DFT results

When Sn2SSe [Pmc21] is calculated with TPSS (remark: doubtful: it includes the strain energy of another functional's geometry), the relative energy vs. Pmn21 ordering is 1.682 meV atom⁻¹.